First-principles data

Mg2Ga2Te2S3 (P-3m1) was studied in r²SCAN+rVV10, where its Ga NQCC (absolute value) equals 29.8 MHz, its Ga NQR frequency ν_NQR (highest line) equals 14.9 MHz, its tellurium electric field gradient (Vzz) equals -12.6 ×10²¹ V/m² and its ηQ(Te) equals 0.00.